Calculated properties

formula; system; theory; remark; infrared band strength per cell for out-of-plane polarisation [km/mol]
Q³ α-cristobalite SiO2(101) surface (4.9 SiOH nm⁻²); band of the O-H stretch of OH bonded to Si (one mode per cell) at the reacting site before the step O-Hf(C5H5)(OH)2* + H2O → O-Hf(OH)3* + CpH (earlier: HfCp(NMe2)3 binds at O-H and loses NMe2 as HNMe2, then H2O replaces the grafted group's NMe2 with OH, releasing HNMe2 (twice)), 1.6 nm² cell; rev-vdW-DF2; not checked against measurements; 4.1